{"compound": "ZrFe₂P₂", "space_group": "I4/mmm, tetragonal", "method": "DFT (r2SCAN)", "volume per atom [Å^3/atom]": 12.6}